Computed values

Calculations on arsenic-site phosphorus in InAs (charge state q = 0) with PBEsol (remark: the host's gap nearly or wholly closes in this functional) yield a stretching force constant between P and In (the 4 nearest In) of 5.1 eV/Å².